Formula, System, Theory, Remark, Ea (from the adsorbed state) [eV], Transition-state energy relative to the separated reactants [eV], ΔE‡_rev [eV], Overall Ea (max. rise from any state to a later state) [eV]
amorphous SiO₂ with 4.1 × 10¹⁴ F atoms/cm², "etch step (*O)2SiF2 + HF(g) → (*O)SiF3 + *OH (HF breaking the Si-O back bond), Si site with initial bond lengths Si-F 1.56, 1.58 Å and Si-O 1.60, 1.61 Å, breaking the 1.61 Å bond, 1.45 nm² cell", r2SCAN+rVV10, "this method missed its lab check on barriers; one patch of a glass that a learned potential made; one site of one small amorphous model; the surface is metastable, as it has a lower form", 1.04, 0.68, 1.07, 1.04